N–O bond cleavage in adsorbed NO on Ru(10-11), leaving N* and O* by rev-vdW-DF2 (remark: not checked against measurements) → reaction energy with each species adsorbed separately -2.21 eV
the reaction CHNCH* → HCN* + CH* on Si-terminated tetragonal MoSi2(112) by r²SCAN+rVV10//rev-vdW-DF2 (remark: not checked against measurements; the surface itself rearranges) → reaction energy with each species adsorbed separately -1.00 eV
methylated amorphous SiO2 with 2.8 Si-CH3/nm² and 1.4 OH/nm² (model of SiOCH), reaction O-H* + HfCp2Cl2 → O-Hf(C5H5)2Cl* + HCl (HfCp2Cl2 = dichlorobis(cyclopentadienyl)hafnium), slab cell with a surface area of 1.45 nm² by HSE06-D3(BJ)//r²SCAN+rVV10 (remark: not checked against measurements; one patch of a glass that a learned potential made; the slab may have a lower form) → energy of the adsorbed products relative to the separated reactants -0.68 eV, E(separated products) − E(separated reactants) -0.24 eV, ΔEr for non-interacting reactants going to non-interacting products, with the surface annealed -0.38 eV, energy required to desorb the gaseous product 0.45 eV
H/Si(001)-(2×1) with ε∥ = +1.5%, reaction H* + H* → H2(g) (recombinative desorption) at the two atoms of one dimer (Si-H and Si-H), lateral cell area of 2.44 nm² by HSE06-D3(BJ)//r²SCAN+rVV10 with a CCSD(T) cluster correction (remark: not checked against measurements) → reaction energy including product desorption 2.16 eV, energy of reaction to the adsorbed products (desorption not included) 2.13 eV, energy of desorption of the gaseous product 0.03 eV
W(110) (clean surface), reaction Hf(MeCp)2Me(OMe) → C14H19HfO* + H* (by C-H scission; Hf(MeCp)2Me(OMe) = methoxo(methyl)bis(methylcyclopentadienyl)hafnium) at a full inhibitor layer of pyridine (bound by pyridine → C5H4N* + ½ H2; 4.7 per nm²), less one molecule per cell,, slab cell with a surface area of 1.48 nm² by optB88-vdW//r²SCAN+rVV10 (remark: not checked against measurements; a product has no bond to the surface, and might desorb; the reference layer relaxed to a lower form) → energy of the adsorbed products relative to the separated reactants 0.13 eV
hydroxylated monoclinic ZrO2(-111), with 4.5 bridging OH per nm², etch step HCl(g) → Cl (on 1 Zr) + H (on 1 O) (HCl splitting its H-Cl bond, starting over Zr and O), 1.33 nm² cell by rev-vdW-DF2//r²SCAN+rVV10 (remark: not checked against measurements) → ΔE (separated reactants → product) -1.37 eV
surface decomposition of OSiO* to SiO* + O* on the Si termination of TiSi2(111) in the C54 phase by RPBE//rev-vdW-DF2 (remark: not checked against measurements) → reaction energy with each species adsorbed separately 0.19 eV
β-Si3N4(0001) slab with surface densities of 6.0 nm⁻² for Cl and 6.0 nm⁻² for NH, reaction Cl* + aniline → NHPh* + HCl, slab cell with a surface area of 1.50 nm² by rev-vdW-DF2//r²SCAN+rVV10 (remark: not checked against measurements) → energy of the adsorbed products relative to the separated reactants 0.10 eV, E(separated products) − E(separated reactants) 0.38 eV, ΔEr for non-interacting reactants going to non-interacting products, with the surface annealed 0.30 eV, energy required to desorb the gaseous product 0.28 eV
elementary step cyclo[CCCH2CHCHCHCHCH]* → cyclo[CCCH2CCHCHCHCH]* + H* on the Al/Ir-terminated IrAl(110) surface by optB88-vdW//rev-vdW-DF2 (remark: not checked against measurements) → reaction energy with each species adsorbed separately 0.80 eV
the reaction NH3* → NH2* + H* on Al-terminated θ-CuAl2(001) by r²SCAN+rVV10//rev-vdW-DF2 (remark: not checked against measurements) → reaction energy with each species adsorbed separately -0.56 eV
reaction cod* → cyclo[CH2CH2CHCHCH2CHCHCH]* + H* on Cu(111), cod: 1,5-cyclooctadiene by optB88-vdW//rev-vdW-DF2 (remark: not checked against measurements) → reaction energy with each species adsorbed separately 0.55 eV
reaction Ir(chd)* → Ir(cyclo[CH2CHCHCHCHCH])* + H* on Ir(211), chd: 1,3-cyclohexadiene by r²SCAN+rVV10//rev-vdW-DF2 (remark: this method puts whole depositions too far uphill) → reaction energy with each species adsorbed separately -0.70 eV
amorphous Ta2O5 with 4.7 OH per nm², reaction HfCp(OMe)3 → Hf(C5H5)(OMe)2* + OMe* (HfCp(OMe)3 = (cyclopentadienyl)trimethoxohafnium), 1.27 nm² cell by r²SCAN+rVV10 (remark: not checked against measurements; one patch of a glass that a learned potential made; the slab has a lower form) → energy change from isolated reactants to adsorbed products, surface annealed -2.29 eV
the reaction CCHCHCHCO* → CCHCHCHC* + O* on Rh(111) by optB88-vdW//rev-vdW-DF2 (remark: not checked against measurements) → reaction energy with each species adsorbed separately -0.32 eV
reaction HfN* → Hf* + N* on Hf/N-terminated HfN(100) by r²SCAN+rVV10//rev-vdW-DF2 (remark: this method puts whole depositions too far uphill; the program warned about an electronic state) → reaction energy with each species adsorbed separately 2.91 eV
otherwise H-covered 4H-SiC(0001) with bilayer steps, reaction F* + H* → HF(g) (recombinative desorption) at an atom of a step's edge and the lower terrace's nearest (C-F and Si-H), 2.62 nm² cell by rev-vdW-DF2//r²SCAN+rVV10 (remark: not checked against measurements) → reaction energy including product desorption 2.12 eV, energy of reaction to the adsorbed products (desorption not included) 1.89 eV, energy of desorption of the gaseous product 0.23 eV
transfer of one H atom from SiHN(C(CH3)(NCH(CH3)2))(CH(CH3)2)* to the Si-terminated CoSi2(111) surface, leaving SiN(C(CH3)(NCH(CH3)2))(CH(CH3)2)* by optB88-vdW//rev-vdW-DF2 (remark: not checked against measurements) → reaction energy with each species adsorbed separately -0.38 eV
loss of one F atom from adsorbed SiHF2 to the surface, forming SiHF* and F*, on Si-terminated Mo3Si(110) by r²SCAN+rVV10//rev-vdW-DF2 (remark: not checked against measurements) → reaction energy with each species adsorbed separately 0.28 eV
the reaction Co(iPr-amd)* + H* → Co* + HiPr-amd* on Co/Si-terminated CoSi(100), HiPr-amd: N,N'-diisopropylacetamidine, iPr-amd: N,N'-diisopropylacetamidinate by RPBE//rev-vdW-DF2 (remark: this method puts whole depositions too far uphill) → reaction energy with each species adsorbed separately 0.70 eV
hydrogenated amorphous silicon carbide (SiC:H) with 42% H (modelled as Si40C44H60), reaction Si-Si + HF → Si-F + H-Si of one molecule with one Si-Si bond, at one 2.49 Å bond picked for a low product, with the attacked Si bonded to 1 H, 2 C and 1 Si, and the leaving Si to 3 C and 1 Si at angles of 98°, 107° and 135° to the bond by r²SCAN+rVV10 (remark: this method missed its lab check on reaction energies; the glass is a bond-switching model) → reaction energy relative to the gas-phase molecule and the pristine glass (negative = exothermic) -2.19 eV
clean (0001) surface of Ti, reaction MoO2Cl2 → MoO2Cl* + Cl* (dissociative adsorption), lateral cell area of 1.19 nm² by r²SCAN+rVV10 (remark: not checked against measurements; other bonds change too; r2SCAN+rVV10's magnetism here may be an artefact) → reaction energy ΔE, separated reactants → product -9.54 eV
Mo(CH2CHCHCH2)3* → Mo(CH2CHCHCH2)2(CH2CHCCH2)* + H* on Mo(110) by rev-vdW-DF2 (remark: this method puts whole depositions too far uphill) → reaction energy with each species adsorbed separately -0.61 eV
C2H6(a) → 2 CH3(a) over the Al/Rh-terminated RhAl(110) facet by rev-vdW-DF2 (remark: not checked against measurements) → reaction energy with each species adsorbed separately 0.60 eV
amorphous TiO2 with 4.1 OH per nm², reaction [C2H5O]* + MoO2Cl2 → Cl* + [C2H5O]MoO2Cl at a full inhibitor layer of ethanol (bound by EtOH + OH* → C2H5O* + H2O; 4.1 per nm²), 1.46 nm² cell by rev-vdW-DF2//r²SCAN+rVV10 (remark: not checked against measurements; one patch of a glass that a learned potential made) → E(separated products) − E(separated reactants) 0.01 eV